Calculated properties

monoclinic ZrO2 in P21/c, Si on Zr's site, charge +1, spin 1/2, about C1 symmetry, nucleus: Zr with 7 O at 2.08 to 2.19 Å, 2.08 Å from the atom with the most spin
functional: PBEsol on HSE06 geometries
remark: the isotropic part is numerically unsure by about 3 MHz; the isotropic part lacks core polarization
isotropic component of the ⁹¹Zr hyperfine tensor: 12.2 MHz